{"compound": "Mg2Pd6B (331)", "space_group": "No. 225", "method": "r2SCAN meta-GGA", "electron work function [eV]": 4.29}
{"compound": "NiCu11Ge3Sb (001)", "space_group": "No. 11", "system": "NM calculation", "method": "r2SCAN meta-GGA", "electron work function [eV]": 4.50}